Calculated properties

DFT-r2SCAN predicts that a calcium–copper defect pair (Ca_Hf–Cu_i) in monoclinic HfO2 has a metastable (-2/-1) defect level above the top of the valence band of 4.46 eV and a metastable (-3/-2) defect level above the top of the valence band of 4.23 eV.